Calculated properties

We ran HSE06 on r2SCAN geometries on a Zn atom (bonded to 3 O and 1 H; to 4 O without the defect; 1.93 Å from the defect) at interstitial H (charge -1; as H on metal; nearest metals Zn at 1.7 Å, Zn at 1.7 Å, Zn at 1.9 Å, Zn at 3.1 Å and Zn at 3.2 Å) in amorphous InZnO_x (In/Zn = 1/5) (remark: such values missed their lab check; a learned potential made the glass; usually not the lowest form at this charge) and found that its ⁶⁷Zn quadrupole coupling constant (C_Q) is 16.9 MHz.